Simulation summary

Q: What does rev-vdW-DF2//r²SCAN+rVV10 give for the reaction O-H* + Ru(dmbd)(CO)3 → O-Ru(CO)3(dmbd·H)* (Ru(dmbd)(CO)3 = tricarbonyl(2,3-dimethylbutadiene)ruthenium) on Si(100)-(2×1), with one OH and one H on each dimer, and every OH on the same side of the row (1.18 nm² cell) (remark: r2SCAN+rVV10 missed its lab check on barriers; the saddle may be that of another motion)?
A: The transition-state energy relative to the adsorbed state is 1.36 eV and the E_TS − E(separated reactants) is 0.73 eV.

Task: estimate the optB88-vdW//r²SCAN+rVV10 result for the reaction Si2H6 → SiH3* + SiH3* on amorphous HfO2 with 6.7 OH/nm² (slab cell with a surface area of 1.19 nm²) (remark: r2SCAN+rVV10 missed its lab check on barriers; one patch of a glass that a learned potential made; other bonds change too).
Answer: transition-state energy relative to the adsorbed state 0.89 eV and E_TS − E(separated reactants) 0.21 eV

Task: estimate the r²SCAN+rVV10 result for the reaction C2H5S* → C2H4 + S* + H* at a full inhibitor layer of ethanethiol (bound by EtSH → C2H5S* + ½ H2; 5.0 per nm²) on bare (100) face of TiN (slab cell with a surface area of 1.78 nm²) (remark: this method missed its lab check on layers' densities and losses).
Answer: reaction barrier 2.20 eV, E_rxn, adsorbed final state 2.00 eV, energy of reaction to the separated products 2.05 eV and ΔE_des (gaseous product) 0.05 eV

Task: estimate the ωB97M-V//r²SCAN+rVV10 result for the reaction Mo(NMe2)3* + H2 → MoH(NMe2)2* + HNMe2 on methylated amorphous SiO2 (a model of SiOCH), with 2.8 Si-CH3 and 1.4 OH per nm², carrying the product of O-H* + Mo(NMe2)4 → O-Mo(NMe2)3* + HNMe2 (slab cell with a surface area of 1.45 nm²) (remark: not checked against measurements; a bond of the adsorbed molecule is much longer than in the gas; one patch of a glass that a learned potential made; the reference surface isn't in its lowest form; the reference surface relaxed to a lower form; the slab may have a lower form).
Answer: transition-state energy relative to the adsorbed state 0.95 eV

Task: estimate the ωB97M-V//r²SCAN+rVV10 result for the reaction N-H* + Al(iBu)3 → N-Al(iBu)2* + isobutane (Al(iBu)3 = triisobutylaluminium) on amorphous Si3N4 with 4.3×10¹⁴ cm⁻² NH2 and 4.3×10¹⁴ cm⁻² NH (slab cell with a surface area of 2.33 nm²) (remark: r2SCAN+rVV10 missed its lab check on barriers; a lower path may exist; its edge-sharing tetrahedra may be unusually reactive; one patch of a glass that a learned potential made; the slab has a lower form).
Answer: transition-state energy relative to the adsorbed state 1.31 eV and E_TS − E(separated reactants) -0.78 eV

Task: estimate the r²SCAN+rVV10 result for the reaction C4H7O* + H2O → C4H8O + OH* at a full inhibitor layer of butanoic acid (bound by nPrCOOH → C4H7O* + O* + ½ H2; 4.0 per nm²) on clean W(110) (slab cell with a surface area of 1.48 nm²) (remark: this method missed its lab check on layers' densities and losses).
Answer: transition-state energy relative to the adsorbed state 0.47 eV, E_TS − E(separated reactants) -0.07 eV, reaction energy from the separated reactants to the adsorbed products -1.25 eV, overall energy change of reaction from isolated reactants to isolated products 0.81 eV and ΔE_des (gaseous product) 2.07 eV

Q: What does rev-vdW-DF2//r²SCAN+rVV10 give for the reaction Ru(tmm)(CO)3 → Ru(tmm)(CO)2* + CO* (Ru(tmm)(CO)3 = tricarbonyl(trimethylenemethane)ruthenium) on clean Cu(100) (slab cell with a surface area of 1.01 nm²) (remark: r2SCAN+rVV10 missed its lab check on barriers; a higher saddle may lie on the way; the adsorbed molecule has a nearly broken bond)?
A: The transition-state energy relative to the adsorbed state is 0.83 eV.

Task: estimate the r²SCAN+rVV10 result for the reaction MoOCl4 → MoCl4* + O* on H-covered Ru(0001) (1 ML, fcc sites) (slab cell with a surface area of 1.01 nm²) (remark: this method missed its lab check on barriers; crowded by its periodic images; the adsorbed molecule is an ion).
Answer: transition-state energy relative to the adsorbed state 1.73 eV